DFT results

compound & system & functional & remark & distance between O and the closest Si atom [Å] & Bader charge on O [e] \\
\hline
transition state for diffusion of O into the Si-terminated tetragonal WSi2(112) surface & adsorbed oxygen at 4.8 atoms per nm² (4 per cell), only the most loosely bound atom going subsurface, between its most favorable sites on the surface and at most 2.15 Å below it & rev-vdW-DF2 & the saddle leads to a state with another adatom moved & 1.69 & -1.60 \\